Formula & Symmetry & Case & Theory & Remark & Result \\
\hline
calcite-type indium orthoborate & R-3c, No. 167 & carriers: electrons & HSE & or more & least vertical distance from the electrons' band to the next, near its edge, in HSE06 3 eV \\
orthorhombic ZnMg2O3 & Immm, No. 71 & - & HSE & or more & least vertical distance from the electrons' band to the next, near its edge, in HSE06 3 eV; least vertical distance from the electrons' band to the next, near its edge, in HSE06, up to 5 eV 5.00 eV \\
rock-salt BaO & Fm-3m & - & HSE & or more & least vertical distance from the electrons' band to the next, near its edge, in HSE06 3 eV \\
monoclinic calcium acetylide-II & - & - & HSE & or more & least vertical distance from the electrons' band to the next, near its edge, in HSE06 3 eV \\
h-magnesia & P6_3/mmc, No. 194 & - & HSE & or more & least vertical distance from the electrons' band to the next, near its edge, in HSE06 3 eV; least vertical distance from the electrons' band to the next, near its edge, in HSE06, up to 5 eV 5.00 eV \\
zinc aluminate spinel & Fd-3m, No. 227 & - & HSE & or more & least vertical distance from the electrons' band to the next, near its edge, in HSE06 3 eV \\
spinel cadmium aluminate & Fd-3m, No. 227 & - & HSE & or more & least vertical distance from the electrons' band to the next, near its edge, in HSE06 3 eV \\
monoclinic AlInO3 & C2/m, No. 12 & - & HSE & or more & least vertical distance from the electrons' band to the next, near its edge, in HSE06 3 eV \\